Computed values

[r2SCAN+rVV10] La-doped wurtzite Al₀.₆₇Sc₀.₃₃N with La on 8.33% of cation sites, (0001) film, +3% biaxial strain, one Al₂₈Sc₁₆La₄N₄₈ SQS: effective coordination number of nitrogen = 3.7, average bond length of N = 1.998 Å
[r2SCAN+rVV10] zinc blende Ga0.75Sc0.25N with La on 12.5% of the cation sites, stress-free, one quasi-random Ga30Sc12La6N48 cell: effective coordination number of nitrogen = 3.7, average bond length of N = 2.013 Å
[r2SCAN+rVV10] gallium-doped Al₀.₆₇Sc₀.₃₃N, hexagonal BN-like polymorph with planarity enforced, 25% cation-site doping, zero pressure, one Al₂₀Sc₁₆Ga₁₂N₄₈ SQS: effective coordination number of nitrogen = 4.4, average bond length of N = 2.024 Å
[r2SCAN+rVV10] rock-salt Al₀.₆₇Sc₀.₃₃N doped with 16.7 at.% B (cation basis), zero pressure, one Al₂₄Sc₁₆B₈N₄₈ SQS: effective coordination number of nitrogen = 3.3, average bond length of N = 1.811 Å
[r2SCAN+rVV10] rocksalt (RS) Al₀.₆₇Sc₀.₃₃N supercell with 12.5 substitutional Mg atoms per 100 cation sites and 4.17 compensating vacancies per 100 N sites, zero pressure, one Al₂₆Sc₁₆Mg₆N₄₆ SQS: effective coordination number of nitrogen = 5.5, average bond length of N = 2.094 Å
[r2SCAN+rVV10] Zn-Si co-doped h-BN-like GaN (16.7% Zn, 16.7% Si of cation sites), constrained to be planar, zero pressure, one Ga₃₂Zn₈Si₈N₄₈ SQS: effective coordination number of nitrogen = 3.4, average bond length of N = 1.906 Å
[r2SCAN+rVV10] (Hf, C)-codoped zb-Al₀.₇₅Sc₀.₂₅N (Hf on 8.33% of cation sites, C on 8.33% of anion sites), zero pressure, one Al₃₂Sc₁₂Hf₄C₄N₄₄ SQS: effective coordination number of nitrogen = 3.9, average bond length of N = 1.957 Å, effective coordination number of carbon = 3.9, average bond length of C = 2.012 Å
[r2SCAN+rVV10] indium-doped Al₀.₇₅Sc₀.₂₅N, hexagonal BN-like polymorph with planarity enforced, 16.7% cation-site doping, zero pressure, one Al₂₈Sc₁₂In₈N₄₈ SQS: effective coordination number of nitrogen = 4.4, average bond length of N = 2.031 Å
[r2SCAN+rVV10] zinc blende AlN with Ca on 8.33% of the cation sites and Hf on 8.33% of the cation sites, stress-free, one quasi-random Al40Ca4Hf4N48 cell: effective coordination number of nitrogen = 3.7, average bond length of N = 1.918 Å
[r2SCAN+rVV10] zinc blende Ga₀.₇₅Sc₀.₂₅N doped with 2.08% Gd on the cation sites, zero pressure, one Ga₃₅Sc₁₂GdN₄₈ SQS: effective coordination number of nitrogen = 3.9, average bond length of N = 1.985 Å
[r2SCAN+rVV10] wurtzite AlN with Zn on 8.33% of the cation sites and Zr on 8.33% of the cation sites, (0001) film at -1% biaxial strain, one quasi-random Al40Zn4Zr4N48 cell: effective coordination number of nitrogen = 3.9, average bond length of N = 1.904 Å
[r2SCAN+rVV10] zincblende Al₀.₆₇Sc₀.₃₃N with 6.25% Ge and 2.08% charge-compensating vacancies on the cation sublattice, zero pressure, one Al₂₈Sc₁₆Ge₃N₄₈ SQS: effective coordination number of nitrogen = 3.7, average bond length of N = 1.944 Å
[r2SCAN+rVV10] rock-salt Al₀.₇₅Sc₀.₂₅N doped with 4.17 at.% Gd (cation basis), zero pressure, one Al₃₄Sc₁₂Gd₂N₄₈ SQS: effective coordination number of nitrogen = 5.7, average bond length of N = 2.096 Å
[r2SCAN+rVV10] layered hexagonal (held flat) GaN with Mg on 8.33% of the cation sites and Si on 8.33% of the cation sites, stress-free, one quasi-random Ga40Mg4Si4N48 cell: effective coordination number of nitrogen = 3.7, average bond length of N = 1.938 Å
[r2SCAN+rVV10] gadolinium-doped Al₀.₆₇Sc₀.₃₃N, hexagonal BN-like polymorph with planarity enforced, 12.5% cation-site doping, zero pressure, one Al₂₆Sc₁₆Gd₆N₄₈ SQS: effective coordination number of nitrogen = 4.2, average bond length of N = 2.050 Å
[r2SCAN+rVV10] (Zn, Zr)-codoped AlN in the rocksalt structure (25% and 25% of cation sites, respectively), zero pressure, one Al₂₄Zn₁₂Zr₁₂N₄₈ SQS: effective coordination number of nitrogen = 5.5, average bond length of N = 2.115 Å
[r2SCAN+rVV10] zinc blende GaN co-doped with 4.17% Zn and 4.17% Zr on the cation sites, zero pressure, one Ga₄₄Zn₂Zr₂N₄₈ SQS: effective coordination number of nitrogen = 4.0, average bond length of N = 1.953 Å
[r2SCAN+rVV10] layered hexagonal (held flat) AlN with Mg on 8.33% of the cation sites and Ta on 4.17% of the cation sites, stress-free, one quasi-random Al42Mg4Ta2N48 cell: effective coordination number of nitrogen = 4.6, average bond length of N = 1.961 Å
[r2SCAN+rVV10] zinc blende AlN co-doped with 25% Ca and 12.5% V on the cation sites, zero pressure, one Al₃₀Ca₁₂V₆N₄₈ SQS: effective coordination number of nitrogen = 3.1, average bond length of N = 1.894 Å
[r2SCAN+rVV10] w-Al₀.₇₅Sc₀.₂₅N:(Be,O) with Be substituting 8.33% of cations and O substituting 8.33% of anions, zero pressure, one Al₃₂Sc₁₂Be₄N₄₄O₄ SQS: effective coordination number of nitrogen = 3.7, average bond length of N = 1.904 Å, effective coordination number of oxygen = 2.8, average bond length of O = 1.829 Å
[r2SCAN+rVV10] wurtzite AlN alloyed with Sr and Ti at 8.33% and 8.33% of the cation sites, respectively, zero pressure, one Al₄₀Sr₄Ti₄N₄₈ SQS: effective coordination number of nitrogen = 3.7, average bond length of N = 1.907 Å
[r2SCAN+rVV10] wurtzite AlN with Ca on 12.5% of the cation sites and Hf on 12.5% of the cation sites, stress-free, one quasi-random Al36Ca6Hf6N48 cell: effective coordination number of nitrogen = 3.6, average bond length of N = 1.930 Å
[r2SCAN+rVV10] wurtzite AlN alloyed with Zn and Ti at 8.33% and 8.33% of the cation sites, respectively, (0001) film, +3% biaxial strain, one Al₄₀Zn₄Ti₄N₄₈ SQS: effective coordination number of nitrogen = 3.9, average bond length of N = 1.926 Å
[r2SCAN+rVV10] zinc blende Al0.67Sc0.33N with Y on 8.33% of the cation sites, stress-free, one quasi-random Al28Sc16Y4N48 cell: effective coordination number of nitrogen = 3.7, average bond length of N = 1.973 Å
[r2SCAN+rVV10] La-doped wurtzite Al₀.₇₅Sc₀.₂₅N with La on 8.33% of cation sites, (0001) film, -3% biaxial strain, one Al₃₂Sc₁₂La₄N₄₈ SQS: effective coordination number of nitrogen = 3.6, average bond length of N = 1.928 Å
[r2SCAN+rVV10] wurtzite Al0.67Sc0.33N with La on 2.08% of the cation sites, stress-free, one quasi-random Al31Sc16LaN48 cell: effective coordination number of nitrogen = 3.8, average bond length of N = 1.954 Å
[r2SCAN+rVV10] Al₀.₇₅Sc₀.₂₅N:Zn (layered hexagonal, planarity enforced, Zn = 6.25% of cations, compensating V_N = 2.08% of N sites), zero pressure, one Al₃₃Sc₁₂Zn₃N₄₇ SQS: effective coordination number of nitrogen = 4.6, average bond length of N = 1.998 Å
[r2SCAN+rVV10] wurtzite GaN alloyed with Be and Ti at 16.7% and 16.7% of the cation sites, respectively, zero pressure, one Ga₃₂Be₈Ti₈N₄₈ SQS: effective coordination number of nitrogen = 3.9, average bond length of N = 1.911 Å
[r2SCAN+rVV10] zinc blende Ga₀.₇₅Sc₀.₂₅N doped with 2.08% La on the cation sites, zero pressure, one Ga₃₅Sc₁₂LaN₄₈ SQS: effective coordination number of nitrogen = 3.9, average bond length of N = 1.986 Å
[r2SCAN+rVV10] rock salt Al0.75Sc0.25N with Ca on 18.8% of the cation sites and compensating vacancies on 6.25% of the N sites, stress-free, one quasi-random Al27Sc12Ca9N45 cell: effective coordination number of nitrogen = 4.2, average bond length of N = 2.041 Å
[r2SCAN+rVV10] Mg-Ta co-doped h-BN-like AlN (25% Mg, 12.5% Ta of cation sites), constrained to be planar, on a wurtzite-phase (0001) template at 0% epitaxial strain, single quasirandom Al₃₀Mg₁₂Ta₆N₄₈ supercell: effective coordination number of nitrogen = 3.8, average bond length of N = 1.891 Å
[r2SCAN+rVV10] layered hexagonal (held flat) Al0.75Sc0.25N with Ga on 25% of the cation sites, stress-free, one quasi-random Al24Sc12Ga12N48 cell: effective coordination number of nitrogen = 4.4, average bond length of N = 2.005 Å